Simulation summary

Compound & System & Theory & Remark & Result \\
\hline
the Rh adatom on fcc Rh(311) & ideal cut & DFT (PBEsol) & not checked against measurements & formation energy relative to the bulk 0.54 eV \\
Ni(CH$_3$N(CH$_3$)CH$_2$CHN(CH$_3$)CH$_3$)(ads) on NiSi$_2$(111) with outermost Si layer & - & r²SCAN+rVV10//rev-vdW-DF2 & the same calculation in rev-vdW-DF2 missed its lab check & E$_{form}$ using solid Ni and CH$_4$, NH$_3$ and H$_2$ gases as references 4.82 eV \\
Ru(C$_2$H$_5$)(CO) adsorbed on the Ru(10$\bar{1}$1) surface & - & rev-vdW-DF2 & this method missed its lab check & E$_{form}$ using solid Ru and CH$_4$, H$_2$O and H$_2$ gases as references 2.13 eV \\
acac adsorbed on Mo(110) & acac: acetylacetonate & optB88-vdW//rev-vdW-DF2 & the same calculation in rev-vdW-DF2 missed its lab check & formation energy taking CH$_4$(g), H$_2$O(g) and H$_2$(g) as reference states 2.09 eV \\
amorphous indium gallium zinc oxide (In:Ga:Zn = 2:1:2 in atomic ratio) with interstitial oxygen & at a site where it rests at charge 0 as a peroxide ion, with O bonded to Ga at 1.88 Å, Zn at 2.01 Å, and O bonded to In at 2.12 Å, Zn at 2.16 Å, In at 2.50 Å, Fermi level at the conduction band minimum, against ½O2 & DFT (r2SCAN) & a learned potential made the glass; not checked against measurements, and a related check on crystals missed; a single hole may be bound too weakly; one site in one model & formation energy in charge state -1 0.32 eV \\
SiC adsorbed on the Co/Si-terminated CoSi(100) surface & - & optB88-vdW//rev-vdW-DF2 & the same calculation in rev-vdW-DF2 missed its lab check & formation energy taking CH$_4$(g), SiH$_4$(g) and H$_2$(g) as reference states 1.74 eV \\
chlorine interstitial in a-Ga$_2$O$_3$ & relative to ½Cl$_2$ with E$_F$ at the conduction band minimum, for a site whose q = -1 configuration is chloride, Cl bridging two Ga atoms at 2.24 and 2.67 Å & HSE06 (relaxed in HSE06) & a learned potential made the glass; not checked against measurements; one site in one model & formation energy in charge state -1 -1.18 eV \\
O vacancy near the interface of Hf$_{0.5}$Zr$_{0.5}$O$_2$ on SiO$_2$ on Si(001) & 2.2 Å into the amorphous SiO2 from interface 1, the upper (001) face of Si against SiO2, at a site bonded to 2 Si, Fermi level at the VBM of Si, against O2 molecules & HISS & one site in one model; not checked against measurements & defect formation energy in charge state 0 5.90 eV \\